DFT results

Na$_6$Ca$_3$U$_2$O$_{12}$ (space group No. 5) by r2SCAN -> hull distance 37 meV/atom, cohesive energy 5.29 eV/atom, density 4.72 g/cm³, energy of formation including the spin-orbit interaction -2.799 eV/atom
LaTiSi (space group No. 129) by r2SCAN (remark: With all its spins parallel, the crystal lies 26 meV per spin above this order in r2SCAN, which is far more than in the model. So its spins don't follow the model, and none of these values can be relied on) -> mean Ti spin magnetic moment including the spin polarization it induces 1.26 Bohr magnetons
CuGa$_2$Cl$_8$ (space group No. 14) by r²SCAN+U+rVV10 -> Curie point T$_c$ 0.73 K, magnetic transition temperature (MFA) 1.0 K, paramagnetic Curie–Weiss temperature 1.0 K, spin wave (SW) bandwidth W$_{SW}$ 0.85 meV, spin-wave stiffness coefficient 3.5 meV Å², exchange constant A 0.01 pJ/m
BaPd$_5$Sb$_2$ (space group No. 71) by r2SCAN -> calculated band gap in the presence of spin-orbit coupling 0.00 eV
Cs₂Li₂USe₄ (space group C2/m) by HSE06 -> calculated minimum vertical gap between the valence and conduction bands 2.75 eV
Sr$_2$Ca$_6$P (space group No. 225) by r2SCAN -> minimum calcium–phosphorus bond distance d$_{min}$ 2.88 Å, minimum strontium–calcium bond distance d$_{min}$ 4.05 Å
Rb$_5$PtO$_2$Se (space group No. 123) by r²SCAN+rVV10 -> electron effective mass m* 40.00 m₀
TlHgAuTe$_2$ (space group No. 13) by r²SCAN+rVV10 -> Tl 6s contribution to N(E$_F$) in states per eV per Tl atom 0.019, Tl 6p contribution to N(E$_F$) in states per eV per Tl atom 0.010, Hg 5d contribution to N(E$_F$) in states per eV per Hg atom 0.003, Au 5d contribution to N(E$_F$) in states per eV per Au atom 0.004, Te 5s contribution to N(E$_F$) in states per eV per Te atom 0.00, Te 5p contribution to N(E$_F$) in states per eV per Te atom 0.041
Cs$_2$TcIBr$_5$ (space group No. 107) by r²SCAN+rVV10 shifted to the HSE06 gap -> refractive index in the long-wavelength limit 2.09, high-frequency dielectric constant 4.35, index of refraction at 589 nm 2.27, long-wavelength birefringence 0.075, birefringence at 589 nm 0.143, direct absorption onset at α = 1 μm⁻¹ 2.55 eV
CsHgMoCl$_6$ (space group No. 149) by r²SCAN+U+rVV10 -> calculated band gap 2.96 eV
Ni$_2$BiAs (space group No. 57) by r2SCAN -> mean Bader basin volume V$_{Bader}$ of Ni 12.4 Å^3, mean Bader basin volume V$_{Bader}$ of Bi 23.7 Å^3, mean Bader basin volume V$_{Bader}$ of As 18.1 Å^3
TlPuCl$_6$ (space group No. 148) by r²SCAN+rVV10 -> minimum plutonium–chlorine bond distance d$_{min}$ 2.51 Å, minimum thallium–chlorine bond distance d$_{min}$ 3.15 Å
AlCr$_4$Se$_8$ (space group No. 216) by r2SCAN -> Drude plasma energy ħΩ_p 0.80 eV, v$_F$,rms 0.81 ×10⁵ m/s, interconnect figure of merit ρλ 70.1 ×10⁻¹⁶ Ω m², spin polarization of the current 100 %
CaAgBi (space group P-62m) by r²SCAN+rVV10 -> Ag 4d orbital occupancy per atom 9.9, band center ε_4d − E$_F$ of occupied Ag states -5.32 eV, Bi 6s orbital occupancy per atom 1.8, band center ε_6s − E$_F$ of occupied Bi states -11.62 eV, Bi 6p orbital occupancy per atom 4.6, band center ε_6p − E$_F$ of occupied Bi states -2.90 eV
Zr$_2$Mo$_4$C$_3$As$_3$ (space group No. 15) by r2SCAN -> minimum molybdenum–carbon bond distance d$_{min}$ 2.15 Å, minimum zirconium–carbon bond distance d$_{min}$ 2.29 Å, minimum molybdenum–arsenic bond distance d$_{min}$ 2.69 Å
K$_4$Mg$_3$Cl$_{10}$ (space group No. 139) by r²SCAN+rVV10 -> hole eff. mass (ab plane) 2.8 m₀, m*$_h$,∥c 12 m₀